* Te2O2SeS (space group Pm): rev-vdW-DF2 (remark: doubtful: it relaxed to a cell whose proportions differ from the given one's by over 8%) energy of mixing from TeOSe and TeOS in the P21/m structure 2.453 meV/atom